Computed values

Crystal  Space group  System  Method  Linear thermal expansion at 300 K in dynamics under a potential corrected by DFT [10⁻⁶/K]
C5HfTa2Yb2  P2/m, No. 10  temperature: 1600  PET-OMat corrected by r2SCAN, by classical dynamics at 300 K  8.8
PbZrO4  P2/c  temperature: 1600  PET-MAD corrected by r2SCAN, by classical dynamics at 300 K  5.7